## rhombohedral SrBi2F8 in R-3m, #166
PBE0 results
average volume per atom: 14 A^3/atom

## rhombohedral Ta9C8O2 in R-3m, #166
r2SCAN+rVV10 results
average volume per atom: 11 A^3/atom

## tetragonal Mg4TeSe3 in I-42m, #121
HSEsol results
average volume per atom: 28 A^3/atom

## tetragonal ThMn2Cu2 in I4/mmm, #139
r2SCAN meta-GGA results
average volume per atom: 18 A^3/atom

## orthorhombic Ba2BeO3 in Cmcm, #63
r2SCAN meta-GGA results
average volume per atom: 16 A^3/atom

## triclinic MgAl3SiN5 in P1, #1
r2SCAN meta-GGA results
average volume per atom: 10 A^3/atom

## monoclinic Tl7O2F3 in Cm, #8
r2SCAN+rVV10 results
average volume per atom: 23 A^3/atom

## TmMgCu4 in F-43m
r2SCAN meta-GGA results
average volume per atom: 15 A^3/atom